Computed values

[LDA] polar orthorhombic (Pca21) ZrO2 with Ba on 3.12% of the cation sites and W on 3.12% of the cation sites, stress-free, one quasi-random Zr30BaWO64 cell (remark: not checked against measurements; uncertain, as one strain is very soft): VRH bulk modulus = 204 GPa, Hill average of the shear modulus, μ_H = 100 GPa
[r²SCAN] polar orthorhombic (Pca21) Hf0.5Zr0.5O2 with Y on 12.5% of the cation sites and F on 6.25% of the anion sites, stress-free, one quasi-random Hf14Zr14Y4O60F4 cell (remark: not checked against measurements): VRH bulk modulus = 201 GPa, Hill average of the shear modulus, μ_H = 101 GPa
[PBEsol] polar orthorhombic Hf0.25Zr0.75O2 with Si substituting for 6.25% of the cations, stress-free, one quasi-random Zr23Hf7Si2O64 cell (remark: not checked against measurements; a more distorted form of the stress-free polar phase is lower; uncertain, as one strain is very soft): VRH bulk modulus = 189 GPa, Hill average of the shear modulus, μ_H = 81 GPa
[r²SCAN+rVV10] tetragonal Hf0.5Zr0.5O2:Sc,Mo (P42/nmc, 12.5% Sc and 6.25% Mo relative to all cations), stress-free, one quasi-random Hf13Zr13Sc4Mo2O64 cell (remark: not checked against measurements): VRH bulk modulus = 191 GPa, Hill average of the shear modulus, μ_H = 60 GPa
[r²SCAN+rVV10] Ca:HfO2, monoclinic P21/c, with Ca on 3.12% of cation sites, compensating V_O on 1.56% and uncompensated V_O on 1.56% of O sites, stress-free, one quasi-random Hf31CaO62 cell (remark: not checked against measurements): VRH bulk modulus = 186 GPa, Hill average of the shear modulus, μ_H = 97 GPa
[r²SCAN+rVV10] vacancy-compensated P21/c ZrO2 with 12.5 cation% Al and 3.12% of the O sites empty (dopants filling adjacent cation layers in sequence, layer normal along c of the polar phase), stress-free, Zr28Al4O62 cell (remark: not checked against measurements; the monoclinic phase is strongly distorted): VRH bulk modulus = 190 GPa, Hill average of the shear modulus, μ_H = 80 GPa
[PBEsol] polar orthorhombic (Pca21) ZrO2 with Ba on 6.25% of the cation sites and Nb on 12.5% of the cation sites, stress-free, one quasi-random Zr26Nb4Ba2O64 cell (remark: not checked against measurements): VRH bulk modulus = 168 GPa, Hill average of the shear modulus, μ_H = 87 GPa
[HSE06] polar Pca2₁ phase of HfO2 with 12.5 cat.% V and N on 6.25% of anion sites, stress-free, one quasi-random Hf28V4O60N4 cell (remark: not checked against measurements): VRH bulk modulus = 148 GPa, Hill average of the shear modulus, μ_H = 76 GPa
[r²SCAN+rVV10] tetragonal (P42/nmc) phase of Hf0.5Zr0.5O2 doped with Tm on 12.5% of cation sites, with 3.12% of the O sites vacant for charge compensation, stress-free, one quasi-random Hf14Zr14Tm4O62 cell (remark: not checked against measurements; the tetragonal cell is distorted, and is tetragonal only on average): VRH bulk modulus = 203 GPa, Hill average of the shear modulus, μ_H = 79 GPa
[PBEsol] polar orthorhombic (Pca21) Hf0.5Zr0.5O2 with Ba on 6.25% of the cation sites and W on 6.25% of the cation sites, stress-free, one quasi-random Hf14Zr14Ba2W2O64 cell (remark: not checked against measurements; uncertain, as one strain is very soft): VRH bulk modulus = 176 GPa, Hill average of the shear modulus, μ_H = 86 GPa
[LDA] polar orthorhombic (Pca21) ZrO2 with Sr on 3.12% of the cation sites, compensating vacancies on 1.56% of the O sites and uncompensated vacancies on 3.12% of the O sites, stress-free, one quasi-random Zr31SrO61 cell (remark: not checked against measurements): VRH bulk modulus = 208 GPa, Hill average of the shear modulus, μ_H = 96 GPa
[LDA] polar orthorhombic (Pca21) Hf0.75Zr0.25O2 with Ca on 3.12% of the cation sites and compensating vacancies on 1.56% of the O sites, stress-free, one quasi-random Hf23Zr8CaO63 cell (remark: not checked against measurements): VRH bulk modulus = 229 GPa, Hill average of the shear modulus, μ_H = 110 GPa